Calculated properties

intermetallic CrPt2Ni (space group I-4m2, No. 119)
functional: TASK
density of electronic states g(E) within roughly 0.4 eV on either side of the Fermi level: 1.023 states/eV per atom
DOS spin polarization near EF: -23.75 %
maximum atom-resolved spin moment: 3.440 μB

Ni2SiSe4 (space group Fd-3m, No. 227)
functional: PBEsol
density of electronic states g(E) within roughly 0.4 eV on either side of the Fermi level: 0.587 states/eV per atom

TiHf4Se5Te5 (space group P3m1, No. 156), -1.5% [1-100] uniaxial strain
functional: rev-vdW-DF2
density of electronic states g(E) within roughly 0.4 eV on either side of the Fermi level: 0.331 states/eV per atom
ΔE vs. the undeformed cell: 1.803 meV/atom
σ (uniaxial, tension positive): -1.315 GPa

yttrium zinc antimonide (YZnSb) (space group P63/mmc, No. 194)
functional: r2SCAN
density of electronic states g(E) within roughly 0.4 eV on either side of the Fermi level: 0.530 states/eV per atom

indium gallium arsenide (In2GaAs3) (space group C2/m, No. 12), under an applied pressure of 4 GPa
functional: HSE06
density of electronic states g(E) within roughly 0.4 eV on either side of the Fermi level: 0.230 states/eV per atom

Cu3AsSe4 (space group Pmm2, No. 25)
functional: TM
density of electronic states g(E) within roughly 0.4 eV on either side of the Fermi level: 0.534 states/eV per atom

cubic scandium dodecaboride
functional: HSE06
density of electronic states g(E) within roughly 0.4 eV on either side of the Fermi level: 0.066 states/eV per atom

ScMn2Al5 (space group I4/mmm)
functional: r2SCAN
density of electronic states g(E) within roughly 0.4 eV on either side of the Fermi level: 0.382 states/eV per atom
maximum atom-resolved spin moment: 2.634 μB

intermetallic Ca4CoNi3Ga8 (space group Cm, No. 8)
functional: LDA
density of electronic states g(E) within roughly 0.4 eV on either side of the Fermi level: 0.531 states/eV per atom

intermetallic CrAg5 (space group Cmmm, No. 65), parallel spin configuration
functional: PBEsol
density of electronic states g(E) within roughly 0.4 eV on either side of the Fermi level: 0.384 states/eV per atom
DOS spin polarization near EF: 2.71 %
maximum atom-resolved spin moment: 3.709 μB

intermetallic TaNbAl6 (space group Cmmm, No. 65)
functional: LDA
density of electronic states g(E) within roughly 0.4 eV on either side of the Fermi level: 0.174 states/eV per atom

Sr2HfSbO6 (space group P21/c)
functional: BLYP
density of electronic states g(E) within roughly 0.4 eV on either side of the Fermi level: 0.200 states/eV per atom

Al3In5N4Sb4 (space group R3m, No. 160)
functional: PBEsol+D3(BJ)
density of electronic states g(E) within roughly 0.4 eV on either side of the Fermi level: 0.323 states/eV per atom

intermetallic FeCoPd4Ni10 (space group C2/m, No. 12), -0.5% [010] uniaxial strain
functional: BEEF-vdW
density of electronic states g(E) within roughly 0.4 eV on either side of the Fermi level: 1.221 states/eV per atom
DOS spin polarization near EF: -57.57 %
maximum atom-resolved spin moment: 2.742 μB

Al2Cr5CN2 (space group R-3m, No. 166), ferromagnetic (11-20) planes stacked antiferromagnetically
functional: PBEsol
density of electronic states g(E) within roughly 0.4 eV on either side of the Fermi level: 0.795 states/eV per atom
maximum atom-resolved spin moment: 1.915 μB
energy relative to the FM-initialized state: -18.23 meV per Cr atom

cobalt platinum nickel silicide (Co2Pt5Ni3Si5) (space group R3m, No. 160)
functional: PBEsol
density of electronic states g(E) within roughly 0.4 eV on either side of the Fermi level: 0.845 states/eV per atom